Computed values

[r2SCAN] hexagonal Sc2AsP (No. 194): wavelength of the dip in reflectivity = 600 nm, reflectivity at the dip = 39 %
[r2SCAN] tetragonal Rh2Nb2Ti3 (No. 139): wavelength of the dip in reflectivity = 460 nm, reflectivity at the dip = 51 %